With DFT (r2SCAN), we obtain for the iron cobalt silicide Fe<sub>2</sub>CoSi (Immm, no. 71) a N_3d(E<sub>F</sub>) of Fe in states/(eV·Fe atom) of 0.43, a N_3d(E<sub>F</sub>) of Co in states/(eV·Co atom) of 0.42 and a N_3p(E<sub>F</sub>) of Si in states/(eV·Si atom) of 0.20. Calculations on the Sc-Hf-Al compound Sc<sub>2</sub>HfAl<sub>9</sub> (P4/mmm, no. 123) with DFT (r2SCAN) yield a N_3d(E<sub>F</sub>) of Sc in states/(eV·Sc atom) of 0.45, a N_5d(E<sub>F</sub>) of Hf in states/(eV·Hf atom) of 0.55 and a N_3p(E<sub>F</sub>) of Al in states/(eV·Al atom) of 0.16. With DFT (r2SCAN), we obtain for the Li-Ac-Pt-In compound LiAcPt<sub>2</sub>In (I-4m2, no. 119) a N_6d(E<sub>F</sub>) of Ac in states/(eV·Ac atom) of 0.45, a N_5f(E<sub>F</sub>) of Ac in states/(eV·Ac atom) of 0.095, a N_5d(E<sub>F</sub>) of Pt in states/(eV·Pt atom) of 0.17, a N_5s(E<sub>F</sub>) of In in states/(eV·In atom) of 0.077 and a N_5p(E<sub>F</sub>) of In in states/(eV·In atom) of 0.44. With r2SCAN+rVV10, we obtain for the strontium iron germanide SrFeGe (P4/nmm, no. 129) a N_4d(E<sub>F</sub>) of Sr in states/(eV·Sr atom) of 0.046, a N_3d(E<sub>F</sub>) of Fe in states/(eV·Fe atom) of 0.053, a N_4s(E<sub>F</sub>) of Ge in states/(eV·Ge atom) of 0.001 and a N_4p(E<sub>F</sub>) of Ge in states/(eV·Ge atom) of 0.052. With DFT (r2SCAN), we obtain for MnZn8 (I4/mmm) a N_3d(E<sub>F</sub>) of Mn in states/(eV·Mn atom) of 0.65 and a N_3d(E<sub>F</sub>) of Zn in states/(eV·Zn atom) of 0.008. Calculations on Y4SiPS2 (P2/m) with DFT (r2SCAN) yield a N_4d(E<sub>F</sub>) of Y in states/(eV·Y atom) of 0.33, a N_3p(E<sub>F</sub>) of Si in states/(eV·Si atom) of 0.12, a N_3p(E<sub>F</sub>) of P in states/(eV·P atom) of 0.058 and a N_3p(E<sub>F</sub>) of S in states/(eV·S atom) of 0.048. Calculations on the Nb-Co-Rh-Pd compound NbCoRhPd (Pmmm, no. 47) with DFT (r2SCAN) yield a N_4d(E<sub>F</sub>) of Nb in states/(eV·Nb atom) of 0.47, a N_3d(E<sub>F</sub>) of Co in states/(eV·Co atom) of 0.51, a N_4d(E<sub>F</sub>) of Rh in states/(eV·Rh atom) of 0.25 and a N_4d(E<sub>F</sub>) of Pd in states/(eV·Pd atom) of 0.20. With DFT (r2SCAN), we obtain for the titanium platinum silicide Ti<sub>2</sub>Pt<sub>3</sub>Si<sub>4</sub> (Cmce, no. 64) a N_3d(E<sub>F</sub>) of Ti in states/(eV·Ti atom) of 1.14, a N_5d(E<sub>F</sub>) of Pt in states/(eV·Pt atom) of 0.27 and a N_3p(E<sub>F</sub>) of Si in states/(eV·Si atom) of 0.15. Calculations on the barium gold tin antimonide Ba<sub>2</sub>Au<sub>6</sub>SnSb (C2/m, no. 12) with DFT (r2SCAN) yield a N_5d(E<sub>F</sub>) of Ba in states/(eV·Ba atom) of 0.48, a N_5d(E<sub>F</sub>) of Au in states/(eV·Au atom) of 0.081, a N_5s(E<sub>F</sub>) of Sn in states/(eV·Sn atom) of 0.083, a N_5p(E<sub>F</sub>) of Sn in states/(eV·Sn atom) of 0.42, a N_5s(E<sub>F</sub>) of Sb in states/(eV·Sb atom) of 0.037 and a N_5p(E<sub>F</sub>) of Sb in states/(eV·Sb atom) of 0.53. Calculations on Mn3FeCo4 (P4/mmm) with DFT (r2SCAN) yield a N_3d(E<sub>F</sub>) of Mn in states/(eV·Mn atom) of 0.66, a N_3d(E<sub>F</sub>) of Fe in states/(eV·Fe atom) of 0.099 and a N_3d(E<sub>F</sub>) of Co in states/(eV·Co atom) of 0.58. With r2SCAN+rVV10, we obtain for the tantalum vanadium selenide TaV<sub>3</sub>Se<sub>8</sub> (R-3m, no. 166) a N_5d(E<sub>F</sub>) of Ta in states/(eV·Ta atom) of 0.16, a N_3d(E<sub>F</sub>) of V in states/(eV·V atom) of 0.93 and a N_4p(E<sub>F</sub>) of Se in states/(eV·Se atom) of 0.18. With DFT (r2SCAN), we obtain for ThIr2 (Fd-3m) a N_6d(E<sub>F</sub>) of Th in states/(eV·Th atom) of 0.83, a N_5f(E<sub>F</sub>) of Th in states/(eV·Th atom) of 0.48 and a N_5d(E<sub>F</sub>) of Ir in states/(eV·Ir atom) of 0.72. With DFT (r2SCAN), we obtain for the Mg-Ru-Sn compound Mg<sub>2</sub>Ru<sub>2</sub>Sn (P4/mbm, no. 127) a N_4d(E<sub>F</sub>) of Ru in states/(eV·Ru atom) of 1.19, a N_5s(E<sub>F</sub>) of Sn in states/(eV·Sn atom) of 0.006 and a N_5p(E<sub>F</sub>) of Sn in states/(eV·Sn atom) of 0.090. With DFT (r2SCAN), we obtain for Mg3Ir3CuGa2 (P-62m) a N_5d(E<sub>F</sub>) of Ir in states/(eV·Ir atom) of 0.39, a N_3d(E<sub>F</sub>) of Cu in states/(eV·Cu atom) of 0.036, a N_4s(E<sub>F</sub>) of Ga in states/(eV·Ga atom) of 0.030 and a N_4p(E<sub>F</sub>) of Ga in states/(eV·Ga atom) of 0.19. With DFT (r2SCAN), we obtain for TlNiPu2S4 (Cmcm) a N_6s(E<sub>F</sub>) of Tl in states/(eV·Tl atom) of 0.002, a N_6p(E<sub>F</sub>) of Tl in states/(eV·Tl atom) of 0.032, a N_3d(E<sub>F</sub>) of Ni in states/(eV·Ni atom) of 0.90, a N_6d(E<sub>F</sub>) of Pu in states/(eV·Pu atom) of 0.11, a N_5f(E<sub>F</sub>) of Pu in states/(eV·Pu atom) of 0.61 and a N_3p(E<sub>F</sub>) of S in states/(eV·S atom) of 0.066. With DFT (r2SCAN), we obtain for Ca2Zn3Ge (Fmmm) a N_3d(E<sub>F</sub>) of Ca in states/(eV·Ca atom) of 0.52, a N_3d(E<sub>F</sub>) of Zn in states/(eV·Zn atom) of 0.007, a N_4s(E<sub>F</sub>) of Ge in states/(eV·Ge atom) of 0.013 and a N_4p(E<sub>F</sub>) of Ge in states/(eV·Ge atom) of 0.40. Calculations on the Ca-Ag-Au-Al compound Ca<sub>2</sub>AgAu<sub>4</sub>Al<sub>3</sub> (P-4m2, no. 115) with DFT (r2SCAN) yield a N_3d(E<sub>F</sub>) of Ca in states/(eV·Ca atom) of 0.40, a N_4d(E<sub>F</sub>) of Ag in states/(eV·Ag atom) of 0.053, a N_5d(E<sub>F</sub>) of Au in states/(eV·Au atom) of 0.091 and a N_3p(E<sub>F</sub>) of Al in states/(eV·Al atom) of 0.62. Calculations on MgAu2Sn (Pm) with DFT (r2SCAN) yield a N_5d(E<sub>F</sub>) of Au in states/(eV·Au atom) of 0.068, a N_5s(E<sub>F</sub>) of Sn in states/(eV·Sn atom) of 0.070 and a N_5p(E<sub>F</sub>) of Sn in states/(eV·Sn atom) of 0.48. Calculations on the Mg-In-Ga compound Mg<sub>3</sub>InGa<sub>2</sub> (P4/mmm, no. 123) with DFT (r2SCAN) yield a N_5s(E<sub>F</sub>) of In in states/(eV·In atom) of 0.080, a N_5p(E<sub>F</sub>) of In in states/(eV·In atom) of 0.38, a N_4s(E<sub>F</sub>) of Ga in states/(eV·Ga atom) of 0.088 and a N_4p(E<sub>F</sub>) of Ga in states/(eV·Ga atom) of 0.44. With DFT (r2SCAN), we obtain for the Ir-Ag-Zn compound IrAgZn<sub>4</sub> (C2/m, no. 12) a N_5d(E<sub>F</sub>) of Ir in states/(eV·Ir atom) of 0.43, a N_4d(E<sub>F</sub>) of Ag in states/(eV·Ag atom) of 0.032 and a N_3d(E<sub>F</sub>) of Zn in states/(eV·Zn atom) of 0.009. With DFT (r2SCAN), we obtain for the Ti-Co-Cu compound Ti<sub>4</sub>CoCu (P4/mmm, no. 123) a N_3d(E<sub>F</sub>) of Ti in states/(eV·Ti atom) of 0.56, a N_3d(E<sub>F</sub>) of Co in states/(eV·Co atom) of 0.29 and a N_3d(E<sub>F</sub>) of Cu in states/(eV·Cu atom) of 0.092. With DFT (r2SCAN), we obtain for the La-Co-Zn compound La<sub>4</sub>CoZn (F-43m, no. 216) a N_5d(E<sub>F</sub>) of La in states/(eV·La atom) of 0.85, a N_4f(E<sub>F</sub>) of La in states/(eV·La atom) of 0.086, a N_3d(E<sub>F</sub>) of Co in states/(eV·Co atom) of 0.57 and a N_3d(E<sub>F</sub>) of Zn in states/(eV·Zn atom) of 0.008. Calculations on the Sr-Au-Zn compound SrAu<sub>5</sub>Zn<sub>2</sub> (Immm, no. 71) with DFT (r2SCAN) yield a N_4d(E<sub>F</sub>) of Sr in states/(eV·Sr atom) of 0.44, a N_5d(E<sub>F</sub>) of Au in states/(eV·Au atom) of 0.079 and a N_3d(E<sub>F</sub>) of Zn in states/(eV·Zn atom) of 0.006. Calculations on NbWB2 (Amm2) with DFT (r2SCAN) yield a N_4d(E<sub>F</sub>) of Nb in states/(eV·Nb atom) of 0.62, a N_5d(E<sub>F</sub>) of W in states/(eV·W atom) of 0.59 and a N_2p(E<sub>F</sub>) of B in states/(eV·B atom) of 0.091.